At the HISS level, Fe at an interstitial site in monoclinic HfO2 (overall spin moment 3 μB when the defect charge is +1, 2 μB when it is 0) (remark: from an extrapolated curve; such values missed their lab check) shows a reorganization energy in charge state 0, from the optimized geometry of charge state +1 of 1.12 eV. At the r2SCAN meta-GGA level, W on Hf's site at the coherent twin boundary through the cations on (111) in HfN [Fm-3m] (remark: not checked against measurements; the reference site may not be converged) shows a segregation energy at the site closest to the fault plane (negative = bound) of 0.299 eV, a segregation energy at the lowest-energy site near the fault (negative = bound) of -0.031 eV and a Δγ per 1% of sites (dilute random solution estimate) of 1.9 mJ/m². At the PBEsol on r2SCAN geometries level, vacancy-mediated Re diffusion in AlOs [Pm-3m] (from substitutional Re on the Os sublattice plus an Os vacancy, the most stable pair having Re on an Al site) (remark: not checked against measurements; an upper bound; activation energies built on it missed their lab check) shows a migration energy for three-dimensional diffusion of 2.89 eV and a peak energy of the highest impurity–vacancy exchange step, measured from the most strongly bound impurity–vacancy pair of 2.16 eV. According to r2SCAN+rVV10//rev-vdW-DF2, Ru(dmpd)2 adsorbed on Ru(0001) precovered with 5.0 H per nm² (1.59 nm² cell, dmpd: 2,4-dimethylpentadienyl) (remark: the same calculation in rev-vdW-DF2 missed its lab check on clean surfaces; the search may have missed a lower arrangement of the layer) has an E_ads (negative if bound) of -1.81 eV and a change in adsorption energy relative to the clean surface (positive = weaker binding) of 0.14 eV. At the r2SCAN meta-GGA level, an extra F atom in amorphous Ti35Si22N43 (in one cell, at the most stable site, with nearby atoms Si 1.70, Ti 2.28, Ti 2.61, Ti 2.67 Å away, without zero-point energy) (remark: not checked against measurements; a site's energy may be too low, if the glass itself settled; a most stable site has a host atom moved to another place, and a lower one may have been missed; a learned potential made the glass) shows a solution energy per atom at the most stable site relative to F2 gas of -4.71 eV. According to DFT (PBEsol), the band of the O-H stretch of hydrogen-bonded OH bonded to three Al (one mode per cell) at the reacting site before the step O-H* + HfCl4 → O-HfCl3* + HCl on amorphous Al2O3 surface model (OH coverage = 7.2 nm⁻²) (in-plane cell area of 1.1 nm²) (remark: one small patch, and a learned potential made the glass; other bonds also changed, which the equation doesn't show) has a mean bond distance of the stretching bonds of 1.112 angstrom. According to r2SCAN+rVV10 with HSE06 band edges + a hydrogenic model with r2SCAN's band mass, a Li substitutional on In in zinc-blende InSb [F-43m] (best-case growth conditions for incorporation, μ_Li = -0.98 eV and μ_In = -0.41 eV with the elemental standard states as zero) (remark: an unsure finite-size correction; not checked against measurements) has an energy of formation for net charge 0 with the electron chemical potential at the VBM of 1.72 eV and an energy of formation for net charge -1 with the electron chemical potential at the VBM of 1.74 eV. According to RPBE on r2SCAN geometries, a Sn substitutional on Ni in Ni3Si [Pm-3m] (remark: not checked against measurements) has a Sn impurity formation energy, referenced to bulk Sn and bulk Ni of 1.81 eV.